DFT results

ωB97M-V/SMD//B3LYP-D4 predicts that Si–N bond cleavage by F⁻ in the silicon nitride cluster model SiH(OH)$_2$-NHSiH$_3$ in aqueous solution (3 further explicit waters, etchant at 1 mol/L, associative path) (remark: this method missed its lab check; in ωB97M-V/SMD it lies below a neighboring minimum, so is no barrier from that side) has a ΔG(isolated reactants → TS3) at 25 °C with Si-N bond breaking and H transfer in TS3 of 48.5 kJ/mol.